Q: What does TASK give for an O vacancy near the interface of amorphous SiO2 on amorphous InGaZnO4 (model 2) (1.8 Å into the amorphous SiO2 from interface 2) (remark: one site in one model; shallow levels aren't counted)?
A: The lowest-formation-energy charge state with the Fermi level at the valence band edge of amorphous InGaZnO4 is 2 e and the equilibrium defect charge in the n-type limit, E_F = E_C of amorphous InGaZnO4 is 0.00 e.